Simulation summary

| formula | case | theory | remark | result |
|---|---|---|---|---|
| Si(100)-(2×1), with one Cl on each dimer atom | etch step (*Si)2GeCl2 → the surface without it + GeCl2(g) (GeCl2 leaving; once the site has reacted with 1 Cl2; Ge in place of the reacting Si atom), 1.18 nm² cell | r2SCAN+rVV10 | includes the strain of a crowded layer | zero-point-energy contribution to the activation barrier -0.03 eV; zero-point correction to the reaction energy to the separated products -0.08 eV |
| H-covered Si0.5Ge0.5(100) surface (2×1, 1 H on each dimer atom) | etch step (*Ge)2(*GeH)SiH + H2O(g) → (*Ge)(*GeH)SiH(OH) + *GeH (H2O breaking the Si-Ge back bond), at the Si that starts bonded to H at 1.49, Ge at 2.38, Ge at 2.39 and Ge at 2.45 Å, whose 2.39 Å bond breaks, 1.22 nm² cell | r2SCAN+rVV10 | one random arrangement of the alloy | zero-point energy term ΔZPE in the reaction barrier from the adsorbed state -0.03 eV; change in zero-point energy from the separated reactants to the transition state 0.01 eV; ΔE_ZPE of adsorption into the pre-reaction state 0.04 eV; zero-point vibrational energy (ZPVE) contribution to the reaction energy from isolated reactants to product 0.00 eV |
| Ge(100)-(2×1) passivated with one Cl per dimer atom (two per dimer) | etch step (*Ge)2(*GeCl)GeCl → the surface without it + GeCl2(g) (GeCl2 leaving, with its neighbour's Cl), 1.28 nm² cell | r2SCAN+rVV10 | the saddle covers only part of the step | zero-point-energy contribution to the activation barrier -0.06 eV |
| clean Si(001)-2×1 with one C atom just underneath the site | reaction SiH3CH3(g) → SiH2CH3* + H* (dissociative adsorption) at the two atoms of one dimer (bare Si and bare Si), 2.36 nm² cell | r2SCAN+rVV10 | - | ZPE shift of the forward reaction barrier, from the adsorbed state 0.01 eV; ZPE correction to the apparent activation barrier, measured from the separated reactants 0.01 eV; ZPE(adsorbed state before reaction) − ZPE(separated reactants) 0.01 eV; zero-point correction to ΔE_rxn, from the separated reactants to the product 0.06 eV |
| clean Si(001)-2×1 with one P atom just underneath the site | reaction SiH4(g) → SiH3* + H* (dissociative adsorption) at the two atoms of one dimer (bare Si and bare Si), 2.36 nm² cell | r2SCAN+rVV10 | - | ZPE shift of the forward reaction barrier, from the adsorbed state -0.01 eV; ZPE correction to the apparent activation barrier, measured from the separated reactants 0.03 eV; ZPE(adsorbed state before reaction) − ZPE(separated reactants) 0.04 eV; zero-point correction to ΔE_rxn, from the separated reactants to the product 0.06 eV |
| fluorinated ZnO(10-10) in the wurtzite structure, 11.9×10¹⁴ F/cm² | ligand transfer F* + CCl4 → Cl* + CFCl3, which hands Cl to a top Zn atom (originally bonded to 4 F and 1 O), 1.34 nm² cell | r2SCAN+rVV10 | the surface is metastable, as it has a lower form | difference in zero-point energy between the transition state and the adsorbed state (TS minus adsorbed) -0.01 eV; zero-point vibrational energy correction to the TS energy, with separated reactants as the zero of energy 0.00 eV; ZPE correction to E_ads before reaction 0.02 eV |
| β-Si3N4(0001) surface with 6.0 NH2/nm² and 6.0 NH/nm² | reaction N-Hf(NH2)(NEtMe)2* + NH3 → N-Hf(NH2)2(NEtMe)* + HNEtMe (co-reactant's ligand exchange; following N-H* + Hf(NEtMe)4 → N-Hf(NEtMe)3* + HNEtMe and then N-Hf(NEtMe)3* + NH3 → N-Hf(NH2)(NEtMe)2* + HNEtMe; the grafted Hf is bonded to one NH and one NH2 of the surface), 1.50 nm² cell | r2SCAN+rVV10 | - | ZPE shift of the forward reaction barrier, from the adsorbed state -0.13 eV; ZPE correction to the apparent activation barrier, measured from the separated reactants -0.04 eV; ZPE(adsorbed state before reaction) − ZPE(separated reactants) 0.09 eV; ΔE_ZPE of the overall reaction, from separated reactants to separated products 0.06 eV |
| hydroxylated α-cristobalite SiO2(101) with 4.9 single silanols per nm² | reaction O-MoOCl3* + H2O → O-MoCl3(OH)2* (addition across a double bond; following O-H* + MoOCl4 → O-MoOCl3* + HCl; the grafted Mo is bonded to one O of the surface), 1.63 nm² cell | r2SCAN+rVV10 | - | ZPE shift of the forward reaction barrier, from the adsorbed state -0.12 eV; ZPE correction to the apparent activation barrier, measured from the separated reactants 0.00 eV; ZPE(adsorbed state before reaction) − ZPE(separated reactants) 0.13 eV; zero-point correction to ΔE_rxn, from the separated reactants to the product 0.07 eV |
| bare a-Al2O3 slab | ligand transfer O* + SiF4 → O-SiF3* + F*, which hands F to a top Al atom (originally bonded to 3 O), 1.11 nm² cell | r2SCAN+rVV10 | one patch of a glass that a learned potential made; the saddle may be that of another motion | difference in zero-point energy between the transition state and the adsorbed state (TS minus adsorbed) -0.01 eV; zero-point vibrational energy correction to the TS energy, with separated reactants as the zero of energy 0.03 eV |
| AlN(10-10) with Al-NH2 and N-H surface groups, one on each top Al and N atom | reaction N-AlMeCl* + NH3 → N-AlCl(NH2)* + CH4 (co-reactant's ligand exchange; following N-H* + AlMe2Cl → N-AlMeCl* + CH4; the grafted Al is bonded to one N and one NH2 of the surface), 0.93 nm² cell | r2SCAN+rVV10 | - | ZPE shift of the forward reaction barrier, from the adsorbed state -0.14 eV; ZPE correction to the apparent activation barrier, measured from the separated reactants -0.03 eV; ZPE(adsorbed state before reaction) − ZPE(separated reactants) 0.11 eV; ΔE_ZPE of the overall reaction, from separated reactants to separated products 0.05 eV |
| Rh(111) whose terrace holds 4.0 Cl atoms per nm² | etch step *RhCl2 + *Cl → RhCl3(g) (the Rh is an adatom, and takes Cl from the terrace), 0.99 nm² cell | r2SCAN+rVV10 | its electronic state is in doubt; r2SCAN+rVV10's magnetism here may be an artefact | zero-point-energy contribution to the activation barrier -0.01 eV |
| InP(100)-(2×2), ending in P dimers with one H each | etch step *PH + HI(g) → I (on 1 P) + *PH-H (HI splitting its H-I bond), 1.39 nm² cell | r2SCAN+rVV10 | - | difference in zero-point energy between the transition state and the adsorbed state (TS minus adsorbed) 0.04 eV; zero-point vibrational energy correction to the TS energy, with separated reactants as the zero of energy 0.06 eV; ZPE correction to E_ads before reaction 0.01 eV; change in zero-point energy from the separated reactants to the product 0.09 eV |
| a-InGaZnO4 with 6.9 OH/nm² | reaction O-H* + O-AlMe(OiPr)* → (O)2Al(OiPr)* + CH4 (later ligand exchange; following O-H* + AlMe2(OiPr) → O-AlMe(OiPr)* + CH4; the grafted Al is bonded to two O of the surface), 1.16 nm² cell | r2SCAN+rVV10 | one patch of a glass that a learned potential made | ZPE contribution to the activation energy -0.03 eV; zero-point energy correction to the reaction energy to the separated products -0.04 eV |
| adsorbate-free Al(111) | etch step CCl4(g) → CCl3 (near the surface, with no covalent bond to it) + Cl (on 1 Al) (CCl4 breaking its C-Cl bond), 1.10 nm² cell | r2SCAN+rVV10 | - | difference in zero-point energy between the transition state and the adsorbed state (TS minus adsorbed) -0.03 eV; zero-point vibrational energy correction to the TS energy, with separated reactants as the zero of energy -0.02 eV; ZPE correction to E_ads before reaction 0 eV |
| bare SrO-terminated tetragonal SrTiO3(001) | etch step CH3Cl(g) → CH3 (on 1 O and 1 Sr) + Cl (on 2 Sr) (CH3Cl breaking its C-Cl bond), 1.21 nm² cell | r2SCAN+rVV10 | - | difference in zero-point energy between the transition state and the adsorbed state (TS minus adsorbed) -0.01 eV; zero-point vibrational energy correction to the TS energy, with separated reactants as the zero of energy 0.02 eV; ZPE correction to E_ads before reaction 0.03 eV; change in zero-point energy from the separated reactants to the product 0.03 eV |
| GaN(10-10) surface, no adsorbates or surface termination groups | reaction Hf(NMe2)4 → Hf(NMe2)3* + NMe2* (dissociative adsorption), 0.99 nm² cell | r2SCAN+rVV10 | crowded by its periodic images; other bonds change too | ZPE shift of the forward reaction barrier, from the adsorbed state -0.02 eV; ZPE correction to the apparent activation barrier, measured from the separated reactants -0.03 eV |